DFT results

Calculations on P6/mmm HfB2(10-11) on Fd-3m MgRh2O4(110) with r²SCAN+rVV10 (remark: this method failed a lab check: work of separation) yield a work per unit area to separate the interface into two free surfaces of 4.28 J/m².
With r²SCAN+rVV10, we obtain for rhombohedral Ga₃PO₇(112̄0) deposited on 2H-AgAlO₂(112̄0) a work per unit area to separate the interface into two free surfaces of 2.34 J/m², a shortest interfacial contact distance of 1.83 angstrom and an interface dipole barrier of 0.437 eV.
With r²SCAN+rVV10, we obtain for tetragonal Sn(110) deposited on TiSi₂(010) [Fddd], fit 3 a work per unit area to separate the interface into two free surfaces of 2.00 J/m², a shortest interfacial contact distance of 2.67 angstrom and a work function of Sn minus that of TiSi₂ of 0.138 eV.
Calculations on cubic TiRu(110) deposited on cubic Fe₄N(110) with r²SCAN+rVV10 yield a work per unit area to separate the interface into two free surfaces of 4.31 J/m², a shortest interfacial contact distance of 2.39 angstrom and a work function of TiRu minus that of Fe₄N of 0.545 eV.
Calculations on cubic Nb₃Ge(110) deposited on cubic Nb₃Sn(110), fit 3 with r²SCAN+rVV10 yield a work per unit area to separate the interface into two free surfaces of 5.27 J/m², a shortest interfacial contact distance of 2.74 angstrom and a work function of Nb₃Ge minus that of Nb₃Sn of -0.101 eV.
With r²SCAN+rVV10, we obtain for Pm-3m AuZn(110) on Fm-3m SrS(100), fit 2 (remark: this method failed a lab check: work of separation) a work per unit area to separate the interface into two free surfaces of 0.881 J/m².
With r²SCAN+rVV10, we obtain for I4/mmm Pr2O2Te(101) on Fd-3m Ge(111) a work per unit area to separate the interface into two free surfaces of 0.597 J/m², a shortest interfacial contact distance of 3.19 angstrom and an interface dipole barrier of -1.72 eV.
With r²SCAN+rVV10, we obtain for P63/mmc Al5C3N(0001) on P63/mmc WSe2(0001), fit 2 a work per unit area to separate the interface into two free surfaces of 0.395 J/m², a shortest interfacial contact distance of 3.23 angstrom and an interface dipole barrier of -0.0650 eV.
Calculations on Im-3m Li(111) on P63/mmc Ta2GaC(0001) with r²SCAN+rVV10 yield a work per unit area to separate the interface into two free surfaces of 2.62 J/m², a shortest interfacial contact distance of 2.58 angstrom and a work function of Li minus that of Ta₂GaC of -1.59 eV.
With r²SCAN+rVV10, we obtain for I4/mmm In(110) on Fm-3m PrH2(110), fit 4 a work per unit area to separate the interface into two free surfaces of 1.28 J/m², a shortest interfacial contact distance of 2.81 angstrom and a work function of In minus that of PrH₂ of 2.18 eV.
With r²SCAN+rVV10, we obtain for fcc Cu(111) deposited on CaCu5-type ThIr₅(101̄0) a work per unit area to separate the interface into two free surfaces of 3.35 J/m², a shortest interfacial contact distance of 2.53 angstrom and a work function of Cu minus that of ThIr₅ of -0.765 eV.
With r²SCAN+rVV10, we obtain for tetragonal Ti₃Ge(110) deposited on orthorhombic Mo₂C(010) a work per unit area to separate the interface into two free surfaces of 5.46 J/m², a shortest interfacial contact distance of 2.07 angstrom and a work function of Ti₃Ge minus that of Mo₂C of -0.698 eV.
Calculations on monoclinic NbSb₂(001) deposited on cubic SrMg(111), fit 3 with r²SCAN+rVV10 yield a work per unit area to separate the interface into two free surfaces of 2.48 J/m², a shortest interfacial contact distance of 2.86 angstrom and a work function of NbSb₂ minus that of SrMg of 2.26 eV.
Calculations on cubic BaSe(100) deposited on trigonal Rb₂PtC₂(101̄0) with r²SCAN+rVV10 yield a work per unit area to separate the interface into two free surfaces of 0.226 J/m², a shortest interfacial contact distance of 3.40 angstrom and an interface dipole barrier of 0.693 eV.
Calculations on cubic BaZrO₃(100) deposited on cubic PbS(100), fit 3 with r²SCAN+rVV10 yield a work per unit area to separate the interface into two free surfaces of 0.656 J/m², a shortest interfacial contact distance of 2.64 angstrom and an interface dipole barrier of -0.462 eV.
With r²SCAN+rVV10, we obtain for rhombohedral Ba₃Nb₂O₈(011̄5) deposited on zinc-blende AlSb(110) a work per unit area to separate the interface into two free surfaces of 0.968 J/m², a shortest interfacial contact distance of 1.78 angstrom and an interface dipole barrier of -1.27 eV.
With r²SCAN+rVV10, we obtain for orthorhombic Y₃Ge₅(010) deposited on orthorhombic NiSi(001) a work per unit area to separate the interface into two free surfaces of 2.36 J/m², a shortest interfacial contact distance of 2.37 angstrom and a work function of Y₃Ge₅ minus that of NiSi of -0.943 eV.
With r²SCAN+rVV10, we obtain for Fm-3m K2SiF6(111) on Pnma LaInO3(110), fit 2 a work per unit area to separate the interface into two free surfaces of 0.601 J/m², a shortest interfacial contact distance of 2.58 angstrom and an interface dipole barrier of -0.258 eV.
With r²SCAN+rVV10, we obtain for PbFCl-type NdSF(001) deposited on cubic GaAs(110), fit 2 a work per unit area to separate the interface into two free surfaces of 0.645 J/m², a shortest interfacial contact distance of 2.52 angstrom and an interface dipole barrier of -0.245 eV.
With r²SCAN+rVV10, we obtain for cubic ZrIr₃(110) deposited on cubic Li₃Sb(110) (remark: this method failed a lab check: work of separation) a work per unit area to separate the interface into two free surfaces of 2.61 J/m².
With r²SCAN+rVV10, we obtain for fcc Al(111) deposited on cubic PrB₆(111) a work per unit area to separate the interface into two free surfaces of 1.39 J/m², a shortest interfacial contact distance of 2.25 angstrom and a work function of Al minus that of PrB₆ of 0.0661 eV.
With r²SCAN+rVV10, we obtain for P6/mmm NbB2(10-11) on Fm-3m Al(100) a work per unit area to separate the interface into two free surfaces of 2.41 J/m², a shortest interfacial contact distance of 2.18 angstrom and a work function of NbB₂ minus that of Al of 0.0967 eV.
With r²SCAN+rVV10, we obtain for P63/mmc AlTi4N3(0001) on I4/mmm La2O2Te(101) (remark: this method failed a lab check: work of separation) a work per unit area to separate the interface into two free surfaces of 1.31 J/m².
With r²SCAN+rVV10, we obtain for Im-3m Na(110) on P63/mmc Cr2AlC(10-10), fit 3 a work per unit area to separate the interface into two free surfaces of 1.10 J/m², a shortest interfacial contact distance of 2.57 angstrom and a work function of Na minus that of Cr₂AlC of -1.44 eV.